| formula | space group | system | method | energy of formation [eV/atom] |
|---|---|---|---|---|
| F6KV2 | Fm-3m, cubic | - | r2SCAN | -3.21 |
| Cs2NbVSe6 | Cm | - | r2SCAN | -1.09 |
| CaIn2Pd | Cmcm, orthorhombic | - | PBE | -0.62 |
| Mo2Tc3Ga3Ge7 | I4mm | - | r2SCAN | -0.18 |
| MnFeGaO4 | Imma | - | r2SCAN+U | -1.95 |
| Y3Pt2CuAl3 | P-62m | no spin | r2SCAN | -0.96 |
| LiTl2AgTe2 | P-4m2 | - | r2SCAN+rVV10 | -0.48 |
| IrLiLuSb | F-43m, cubic | - | PBE | -0.72 |
| PdPtRhSi | C2/m, monoclinic | non-spin-polarized | r2SCAN | -0.53 |
| Cs6I2PtSe | P4mm, tetragonal | - | r2SCAN+rVV10 | -1.10 |
| F4Na2V | Pbam, orthorhombic | - | r2SCAN+U | -3.00 |
| LuHf4Ga4As | Pmmn | - | r2SCAN | -0.80 |
| K8Cu3O8 | C2/m | - | r2SCAN | -1.12 |
| B2O7Si2 | C2, monoclinic | - | r2SCAN | -2.79 |
| LaNa5Se4 | I222, orthorhombic | - | r2SCAN+rVV10 | -1.38 |
| B2CsF7 | P-1, triclinic | - | r2SCAN0 | -3.26 |
| rubidium ferrate | Pnma, orthorhombic | - | r2SCAN | -1.56 |
| Sr2HgGe | Fm-3m | - | r2SCAN | -0.65 |
| Al2Cd2Te5 | Imm2, orthorhombic | - | r2SCAN | -0.54 |
| CCs3O8V | Cm, monoclinic | - | r2SCAN | -1.81 |
| potassium hexachloroplumbate | P21/c, monoclinic | - | HSEsol | -1.40 |
| Ba3CdN | Cmcm, orthorhombic | - | r2SCAN | -0.39 |
| CrMoO4 | P-421m, tetragonal | - | r2SCAN+U | -2.16 |
| Mn4O26Pd9 | Pnnm, orthorhombic | - | r2SCAN+U | -0.93 |
| CaMn2O6Pr | P21/m, monoclinic | - | r2SCAN | -2.81 |
| CoF4Na | P21/c, monoclinic | - | r2SCAN+U | -2.49 |
| Na2PtS3 | C2/m | - | HSEsol | -0.85 |
| filled Re3B-type NPV3 | - | - | PBE | -0.96 |
| Li2PbPt | F-43m, cubic | - | r2SCAN | -0.52 |
| GdTiGe | P4/nmm | - | r2SCAN | -0.80 |
| Sr3MnNb2O9 | P-3m1 | - | r2SCAN+U | -3.13 |
| BaBiCsO4 | I4mm, tetragonal | - | r2SCAN | -1.78 |